{"compound": "Li2SbNbO6", "space_group": "R-3", "system": "+1% uniaxial strain along [11-20]", "method": "DFT (PBEsol)", "remark": "doubtful", "hole mass (harmonic mean over directions) [m_e]": 2.070}